When Os on Zr's site in monoclinic ZrO2 [P21/c] (charge 0, spin 1, about C1 symmetry, nucleus: Zr with 7 O at 2.04 to 2.31 Å, 3.41 Å from the atom with the most spin) is calculated with r2SCAN on HSE06 geometries (remark: hardly checked against measurements for such a metal; the isotropic part lacks core polarization; in a test radical the isotropic part was over 25% off the all-electron value), the Zr-91 spin-dipolar hyperfine constant A_dip (A∥ = A_iso + 2A_dip) is -0.55 MHz.

When a Co substitutional on Hf (CoHf) in ZrHfO4 [Pc, monoclinic] (polar orthorhombic phase, Hf and Zr in alternate (001) planes, charge -3, spin 1, about C1 symmetry, nucleus: Zr with 7 O at 1.97 to 2.29 Å, 3.15 Å from the atom with the most spin) is calculated with HSE06 (remark: hardly checked against measurements for such a metal; the isotropic part lacks core polarization), the Zr-91 spin-dipolar hyperfine constant A_dip (A∥ = A_iso + 2A_dip) is 0.84 MHz.